cesium copper hafnium selenide Cs2Cu2HfSe4 (C222) by r2SCAN+rVV10 -> avg. Bader vol. (Cs) 35.3 Å^3, avg. Bader vol. (Cu) 15.7 Å^3, avg. Bader vol. (Hf) 14.6 Å^3, avg. Bader vol. (Se) 33.5 Å^3
BiVO4 (C2) by r2SCAN with spin–orbit coupling -> valence-band spin splitting 8 meV, conduction-band spin splitting Δc 340 meV
silver magnesium bromide Ag2Mg3Br8 (C2/m) by HSE06 -> calculated bandgap energy 4.18 eV
barium scandium antimonide Ba3ScSb3 (P21/c) by r2SCAN+rVV10 -> atomic volume 40.6 Å3/atom